Calculations on an In atom (bonded to 4 O and 1 H; to 6 O without the defect; 1.93 Å from the defect) at interstitial H (charge -1; as H on metal; nearest metals In at 1.8 Å, In at 1.9 Å, In at 2.9 Å, In at 3.0 Å and Ga at 3.7 Å) in amorphous indium gallium oxide with an atomic In:Ga ratio of 2:1 with HSE06 on r2SCAN geometries (remark: such values missed their lab check, which had only other elements; a learned potential made the glass; usually not the lowest form at this charge) yield a C_Q(¹¹⁵In) of -202 MHz.

Calculations on an In atom (bonded to 5 O; 3.21 Å from the defect) at an O vacancy holding one H (charge +1; as H on metal; the missing O was bonded to 2 In and 1 Ga; nearest metals In at 1.8 Å, In at 2.2 Å, Ga at 2.8 Å, In at 3.2 Å and In at 3.6 Å) in amorphous mixed oxide of indium, gallium and zinc in the atomic proportions 10:1:1 with LAK on r2SCAN geometries (remark: such values missed their lab check, which had only other elements; a learned potential made the glass) yield a C_Q(¹¹⁵In) of -222 MHz.

With r²SCAN, we obtain for an In atom (bonded to 5 O and 1 H; to 5 O without the defect; 2.24 Å from the defect) at an O vacancy holding one H (charge +1; as H on metal; the missing O was bonded to 3 In; nearest metals In at 2.0 Å, In at 2.0 Å, In at 2.2 Å, Zn at 3.3 Å and In at 3.6 Å) in amorphous indium zinc oxide with an atomic In:Zn ratio of 5:1 (remark: such values missed their lab check, which had only other elements; a learned potential made the glass) a C_Q(¹¹⁵In) of 376 MHz and a η_Q of 0.48.

Calculations on an In atom (bonded to 5 O at 2.02 to 2.20 Å) in amorphous In-Ga-Zn oxide (In:Ga:Zn = 2:3:1) (defect-free, quenched sample 4) with HSE06 on r2SCAN geometries (remark: such values missed their lab check, which had only other elements; a learned potential made the glass; the sign means little, as η is near 1) yield a C_Q(¹¹⁵In) of -189 MHz.

With LAK on r2SCAN geometries, we obtain for an In atom (bonded to 6 O; 3.91 Å from the defect) at an O vacancy holding two H (charge +2; as one H on metal and a hydroxyl; the missing O was bonded to 4 In; nearest metals In at 2.1 Å, In at 2.3 Å, In at 2.5 Å, In at 2.6 Å and Ga at 3.3 Å) in amorphous mixed oxide of indium, gallium and zinc in the atomic proportions 4:1:1 (remark: such values missed their lab check, which had only other elements; a learned potential made the glass) a C_Q(¹¹⁵In) of -212 MHz.

With r²SCAN, we obtain for an In atom (bonded to 6 O; 3.98 Å from the defect) at an O vacancy holding two H (charge +2; as one H on metal and a hydroxyl; the missing O was bonded to 2 In and 1 Ga; nearest metals Ga at 1.7 Å, In at 2.3 Å, In at 2.9 Å, In at 3.3 Å and Zn at 3.4 Å) in amorphous mixed oxide of indium, gallium and zinc in the atomic proportions 3:1:1 (remark: such values missed their lab check, which had only other elements; a learned potential made the glass; includes a lasting rearrangement of the glass) a C_Q(¹¹⁵In) of 177 MHz and a η_Q of 0.34.

Calculations on an In atom (bonded to 5 O and 1 H; to 6 O without the defect; 2.31 Å from the defect) at an O vacancy holding two H (charge +2; as one H on metal and a hydroxyl; the missing O was bonded to 3 In and 1 Zn; nearest metals Zn at 1.8 Å, In at 2.2 Å, In at 2.3 Å, In at 2.8 Å and In at 3.0 Å) in amorphous indium zinc oxide with an atomic In:Zn ratio of 1:1 with LAK on r2SCAN geometries (remark: such values missed their lab check, which had only other elements; a learned potential made the glass) yield a C_Q(¹¹⁵In) of 68 MHz.

Calculations on an In atom (bonded to 5 O; 3.73 Å from the defect) at an O vacancy (charge 0; the missing O was bonded to 1 In and 2 Ga; nearest metals In at 1.3 Å, Ga at 1.6 Å, In at 3.5 Å, Ga at 3.5 Å and Ga at 3.5 Å) in amorphous indium gallium oxide with an atomic In:Ga ratio of 1:1 with r²SCAN (remark: such values missed their lab check, which had only other elements; a learned potential made the glass; includes a lasting rearrangement of the glass; the sign means little, as η is near 1) yield a C_Q(¹¹⁵In) of 94 MHz and a η_Q of 1.

Calculations on an In atom (bonded to 5 O at 2.09 to 2.19 Å) in amorphous mixed oxide of indium, gallium and zinc in the atomic proportions 1:2:1 (quenched structure 8, no defects) with r²SCAN (remark: such values missed their lab check, which had only other elements; a learned potential made the glass) yield a C_Q(¹¹⁵In) of 248 MHz and a η_Q of 0.78.

With LAK on r2SCAN geometries, we obtain for an In atom (bonded to 5 O; to 6 O without the defect; 2.83 Å from the defect) at interstitial H (charge -1; as H on metal; nearest metals In at 2.0 Å, In at 2.1 Å, In at 2.4 Å, In at 2.8 Å and In at 3.3 Å) in amorphous form of In2O3 (remark: such values missed their lab check, which had only other elements; a learned potential made the glass; usually not the lowest form at this charge) a C_Q(¹¹⁵In) of 224 MHz.

With HSE06 on r2SCAN geometries, we obtain for an In atom (with a share of the trapped electrons; neighbours O at 2.07, 2.22 and 2.33 Å; nearest metal In at 3.06 Å; 4.11 Å from the defect) at interstitial H (charge -1; as a hydroxyl; nearest metals In at 2.3 Å, In at 2.4 Å, In at 2.7 Å, In at 2.9 Å and In at 2.9 Å) in amorphous indium gallium oxide with an atomic In:Ga ratio of 3:1 (remark: such values missed their lab check, which had only other elements; a learned potential made the glass; metals trap two of the electrons, and in HSE06 such forms are almost never as stable as charge +1) a C_Q(¹¹⁵In) of -376 MHz and a η_Q of 0.47.

With HSE06 on r2SCAN geometries, we obtain for an In atom (bonded to 5 O and 1 H; to 6 O without the defect; 2.36 Å from the defect) at an O vacancy holding one H (charge +1; as H on metal; the missing O was bonded to 3 In; nearest metals In at 2.0 Å, In at 2.5 Å, In at 3.2 Å, In at 3.3 Å and Ga at 3.5 Å) in amorphous In-Ga-Zn oxide (In:Ga:Zn = 3:2:1) (remark: such values missed their lab check, which had only other elements; a learned potential made the glass) a C_Q(¹¹⁵In) of 237 MHz.

With HSE06 on r2SCAN geometries, we obtain for an In atom (bonded to 5 O at 2.07 to 2.18 Å) in amorphous In-Zn oxide (In:Zn = 2:1) (defect-free, quenched sample 3) (remark: such values missed their lab check, which had only other elements; a learned potential made the glass; the sign means little, as η is near 1) a C_Q(¹¹⁵In) of 250 MHz.

Calculations on an In atom (bonded to 6 O; 3.21 Å from the defect) at an O vacancy holding two H (charge +2; as one H on metal and a hydroxyl; the missing O was bonded to 2 In and 2 Zn; nearest metals In at 2.1 Å, In at 2.2 Å, Zn at 2.6 Å, Zn at 3.1 Å and Zn at 3.2 Å) in amorphous mixed oxide of indium, gallium and zinc in the atomic proportions 2:1:3 with HSE06 on r2SCAN geometries (remark: such values missed their lab check, which had only other elements; a learned potential made the glass) yield a C_Q(¹¹⁵In) of 288 MHz.

With HSE06 on r2SCAN geometries, we obtain for an In atom (bonded to 5 O at 2.05 to 2.26 Å) in amorphous indium gallium oxide with an atomic In:Ga ratio of 1:5 (quenched structure 4, no defects) (remark: such values missed their lab check, which had only other elements; a learned potential made the glass) a C_Q(¹¹⁵In) of -169 MHz.

With HSE06 on r2SCAN geometries, we obtain for an In atom (bonded to 5 O at 2.06 to 2.28 Å) in amorphous mixed oxide of indium, gallium and zinc in the atomic proportions 5:1:6 (quenched structure 5, no defects) (remark: such values missed their lab check, which had only other elements; a learned potential made the glass) a C_Q(¹¹⁵In) of 202 MHz.